DFT results

According to r2SCAN, Ir₂Rh₃Fe₃ in Pmmm, orthorhombic has an average Fe Bader charge of 0.74 e, an average Rh Bader charge of -0.28 e and an average Ir Bader charge of -0.69 e.
According to r²SCAN+U, Pu₃YO₈ in R-3m, rhombohedral has an average Y Bader charge of 2.28 e, an average Pu Bader charge of 2.54 e and an average O Bader charge of -1.24 e.